Calculated properties

r2SCAN+SOC gives Y2CuGa [P4/mmm] a density of electronic states g(E) within roughly 0.2 eV on either side of the Fermi level of 0.612 states/eV per atom and a mean Fermi velocity ⟨vF⟩ of 3.995 10⁵ m/s.